First-principles data

Compound, Symmetry, System, Functional, Remark, Result
V_Si near the Si2N2O/Si(001) interface, -, "9.0 Å on the Si side of interface 2, site bonded to 4 Si atoms", r2SCAN, one site in one model; shallow levels aren't counted; the defect moves or rebonds away from this site; a broken-symmetry spin state, "q(E_F = E_VBM), Si 0.00 e; q at E_F = E_CBM of Si -2 e"
N on C's site near the interface of nitrided SiO2 on the polar faces of 4H-SiC, -, "4H-SiC (0001) Si-face/SiO2 after nitridation, interface 1, 3.8 Å into the 4H-SiC", HISS, one site in one model; a metastable level in HSE06; the same calculation in HSE06 missed its lab check, 0/-1 trap level above the valence band edge of 4H-SiC 3.46 eV
5-fold site on the ScF3(100) surface, -, "ligand transfer F* + AlCl(CH3)2 → Cl* + AlF(CH3)2, which hands Cl to a top Sc atom (originally bonded to 5 F), surface area of 1.62 nm² per cell", RPBE//r²SCAN+rVV10, not checked against measurements, energy of the deepest minimum found relative to the separated reactants -1.45 eV; ΔE_r from the lowest-energy bound state found to the separated products 1.57 eV
metal-insulator-metal structure with Pt(111) electrodes and an amorphous ZrO2 dielectric, -, O atom (bonded to 3 Zr at 2.04 to 2.16 Å; 4.5 Å into the amorphous ZrO2 from the electrode's outer plane) in a stack, r²SCAN ΔSCF, atoms' shifts narrowly missed their lab check; one small model of the interface; the shift's zero is unsure by a few tenths of an eV, oxygen 1s binding energy minus its average over the amorphous ZrO2 region 3 to 5.5 Å away from the metal 0.08 eV
Tl-doped 3C-SiC (F-43m) with 3.12% of the C sites substituted (1.5×10²¹ cm⁻³), -, "periodic charge-neutral doping, pristine r2SCAN lattice constants, SOC not included", LAK on r²SCAN geometries, not checked against measurements, "calculated lowest min.-spin in-gap IB mean energy, E − E_VBM 1.80 eV; calculated bottom of the lowest minority-spin dopant-induced band in the gap, with respect to the VBM 1.67 eV; calculated top of the lowest minority-spin impurity band in the gap above the valence band edge 2.13 eV; electron filling of the lowest-energy minority-spin impurity band in the bandgap 99 %; fraction on Tl of the lowest minority-spin impurity band in the gap 29 %; neighbor-atom character around Tl of the lowest in-gap impurity band in the minority-spin channel 27 %"
hydrogen-free a-SiOC containing 9 at.% carbon (Si42C10O64 cell), -, "reaction Si-O + HBr → Si-Br + H-O of one molecule with one Si-O bond, at a typical Si–O–Si linkage of 131°, breaking bond 1.67 Å, target Si bonded to 3 O and 1 C, leaving O to 2 Si", r²SCAN+rVV10, "barely checked against measurements; the glass is a bond-switching model; probably about 0.2 eV too low, to judge by coupled cluster on molecules", energy of the activated complex relative to the free gas and the bare glass 2.00 eV; energy barrier relative to the most stable pre-reaction complex at the bond 2.53 eV
bare Al(111) substrate, -, "ordered monolayer of the thiol C8H18S (R-SH → RS* + ½ H2, R = octyl), 3.63 molecules/nm², 1 per cell", optB88-vdW on rev-vdW-DF2 geometries, this kind of calculation missed its lab check; such changes were mostly too negative; noisy by about 0.05 eV; a thicker slab binds a little more weakly, work function change upon coating -0.81 eV
surface reaction SiH3CH2CHCH2_ads → CH2CHCH2_ads + SiH3_ads at the Co/Si-terminated (110) surface of CoSi2, -, -, optB88-vdW//rev-vdW-DF2, not checked against measurements, ΔE_r (each adsorbed species calculated separately) -0.31 eV
acac dissociation from adsorbed AlH(acac) on Al-terminated NiAl(100), -, acac: acetylacetonate, rev-vdW-DF2, this method puts whole depositions too far uphill, ΔE_r (each adsorbed species calculated separately) -0.13 eV
Si2H6(ads) on Si-terminated t-WSi2(112) (F precoverage = 14.5 nm⁻²), -, in-plane cell area 1.24 nm², rev-vdW-DF2, this method missed its lab check on clean surfaces; the surface itself rearranges; the layer rearranges into a lower form than its reference; the layer has a lower arrangement that the search missed; may include a further rebuilding of the surface, binding energy to the surface (negative if bound) -0.31 eV; adsorption energy relative to that on the clean surface (positive = destabilized) 0.08 eV
N vacancy near the interface of Si3N4 deposited on the polar faces of Al0.25Ga0.75N, -, "5.5 Å into the amorphous Si3N4 from interface 1, the metal face, (0001), of Al0.25Ga0.75N against Si3N4, at a site bonded to 3 Si, Fermi level at the VBM of Al0.25Ga0.75N, against N2 molecules", HISS, one site in one model; the defect moves or rebonds away from this site; not checked against measurements, "ΔE_f, charge state +1 -0.52 eV; ΔE_f, charge state 0 3.21 eV; ΔE_f, charge state -1 5.48 eV"
"CuI* dissociation step to Cu* + I* on θ-phase CuAl2(001), Al termination, 21.9 Cu per nm² precoverage", -, in-plane cell area 1.46 nm², optB88-vdW//rev-vdW-DF2, "this method puts whole depositions too far uphill; the surface itself rearranges; the layer rearranges into a lower form than its reference; an adsorbed state may be short-lived; it may split as it lands; the layer has a lower arrangement that the search missed; the layer is metastable; the products may have a lower form, or attract", ΔE_r (each adsorbed species calculated separately) 0.95 eV
"the aqueous conversion of [Zr(C6H12NO3)(OH)(H2O)] (distorted octahedral, singlet, ligand bound by 3 alcohol O and 1 amine N) to [Zr(C6H12NO3)(OH)] (trigonal bipyramidal, singlet, ligand bound by 3 alcohol O and 1 amine N)", -, "balanced by liquid water; ligand, in any protonation state: triethanolamine", PBE0-D3(BJ)/SMD//B3LYP-D4 with no outer waters, not checked against measurements, standard Gibbs free energy change at 25 °C -8.4 kJ/mol
amorphous gallium-zinc oxide (1:1 Ga:Zn), -, "O atom (neighbours Ga at 1.79 Å (which has 4 O), Zn at 1.92 Å (4 O), Zn at 1.97 Å (4 O); 2.52 Å from the defect) at an O vacancy holding one H (charge -1; as H on metal; the missing O was bonded to 2 Ga and 1 Zn; nearest metals Ga at 1.2 Å, Ga at 1.8 Å, Zn at 2.1 Å, Ga at 3.4 Å and Ga at 3.7 Å)", LAK ΔSCF on r²SCAN geometries, "not checked against measurements; a learned potential made the glass; metals trap two of the electrons; without the cell's charged background, about 0.2 eV higher per unit of positive charge", "O 1s chemical shift in binding energy, referenced to the average of all O sites in the defect-free film -0.24 eV"
C, Fd-3m, "Zn on C's site, neutral, 2 unpaired electrons, 1e20 defects/cm³", HSE06 (partly with r²SCAN force constants) + T-matrix and Boltzmann transport, "the same calculation in r2SCAN missed its lab check; leaves out scattering by the defect's spin or reorientation; rough, as its spin state depends on the k-points", mean rate of pure mass-difference scattering of phonons by defects at 4 THz 1.0 ns⁻¹; mean rate of pure mass-difference scattering of phonons by defects at 6 THz 8.4 ns⁻¹; mean rate of pure mass-difference scattering of phonons by defects at 8 THz 62 ns⁻¹; mean rate of pure mass-difference scattering of phonons by defects at 12 THz 320 ns⁻¹; mean rate of pure mass-difference scattering of phonons by defects at 16 THz 83 ns⁻¹; mean rate of pure mass-difference scattering of phonons by defects at 24 THz 74 ns⁻¹
beta-gallium oxide, -, "F(O)-Zn(Ga) associate, charge +1, spin 1/2, on the Ga site with 4 O at a mean 1.84 Å and the O site with 3 Ga at a mean 1.91 Å, about C1 symmetry, nucleus: Zn with 3 O at 1.86 to 1.96 Å and 1 F at 2.02 Å, part of the defect, 1.96 Å from the atom with the most spin", HSE06, the isotropic part lacks core polarization, isotropic hyperfine coupling constant of ⁶⁷Zn -11.6 MHz; ⁶⁷Zn dipolar hyperfine coupling T (A∥ = a_iso + 2T) -1.01 MHz
bulk ZnF2, P42/mnm, etch reaction ZnF2(s) + 2 CH3CN(g) → ZnF2(CH3CN)2(g), r²SCAN+rVV10, -, ΔE_rxn per atom removed (overall reaction) 1.58 eV
F-doped rutile GeO2 (P42/mnm) with 2.08% of the O sites substituted (1.5×10²¹ cm⁻³), -, "neutral dopants in a periodic supercell, undoped r2SCAN lattice parameters", r2SCAN, not checked against measurements, "shift of the Fermi level relative to the conduction band edge due to spin-orbit coupling (rigid-band undoped host, same electron count) 0.000 eV"
clean monoclinic ZrO2(-111) slab, -, "surface Zr atom (bonded to 6 O, and to I of the adsorbate; 1.4 Å below the adsorbate-free surface's top heavy atom; one of 4 alike) beside reacted TiI4 (split into I3Ti (on O and Zr) and I (on Zr)), θ = 0.75 nm⁻²", PBEsol ΔSCF on r²SCAN+rVV10 geometries, "its lab check passed, but had no case like this; other products may be lower; less sure for a transition metal in a compound", XPS chemical shift of Zr 3d5/2 from the substrate component 0.02 eV
gaseous FeH2, -, name: iron dihydride, G0W0@ωB97X-D3(BJ)//ωB97X-D3(BJ), not checked against measurements, "binding energy of occupied level 7 counted down from the HOMO, degenerate levels counted once 15.0 eV"
non-crystalline In–Ga–Zn oxide with [In]:[Ga]:[Zn] = 4:1:1, -, "O atom (bonded to 2 In and 1 Ga; 2.33 Å from the defect) at interstitial H (charge +1; as a hydroxyl; nearest metals Ga at 2.3 Å, Ga at 2.6 Å, In at 2.7 Å, Zn at 3.2 Å and In at 3.2 Å)", LAK on r²SCAN geometries, such values missed their lab check; a learned potential made the glass, ¹⁷O quadrupole coupling constant (C_Q) 3.65 MHz
Ir(111)-(2×2) with 0.25 ML of O in fcc sites, -, "W atom (in Cl3OW; bonded to O and 3 Cl, and to O and Ir of the surface) of reacted WOCl4 (split into Cl3OW (on Ir and O) and Cl (on Ir)), θ = 0.98 nm⁻²", r²SCAN ΔSCF on r²SCAN+rVV10 geometries, not checked against measurements; other products may be lower; less sure for a transition metal in a compound, "vacuum-referenced W 4f7/2 BE shift (WF of the adsorbate-free surface added) from W coordinated to O and 4 Cl in WOCl4 vapor -3.61 eV; initial-state part of the W 4f7/2 shift (relative to W bonded to O and 4 Cl in gaseous WOCl4, after adding the adsorbate-free surface's work function) -0.53 eV; final-state (screening) part of the W 4f7/2 shift (relative to W bonded to O and 4 Cl in gaseous WOCl4, after adding the adsorbate-free surface's work function) -3.08 eV"
sublimation 1/2 Ag2(C10H19N2)2(s) → AgC10H19N2(g) (C10H19N2 has SMILES CC(C)(C)N=C1CCC(C)(C)[N-]1), -, "molecular crystal, space group P21/c, Z = 2 in the primitive cell", r²SCAN-D4//rev-vdW-DF2, the same calculation in rev-vdW-DF2 missed its lab check on differences between like compounds, molar enthalpy of sublimation at T = 298 K 257.2 kJ/mol
the aqueous cleavage of the Ge-Si bond of Ge(OH)3-SiH3 (a cluster model of SiGe) by OH⁻ with N(CH3)4⁺, -, "3 further explicit waters, etchant at 1 mol/L, its parts already together, associative path", LC-ωPBE-D3(BJ)/SMD//B3LYP-D4, this method missed its lab check; the change with temperature is unreliable; ωB97M-V's barriers for Ge and SiGe are far above those from measured etch rates, lg(k/s⁻¹) per bond from Eyring theory at 80 °C and c(preassociated etchant) = 1 mol/L -1.7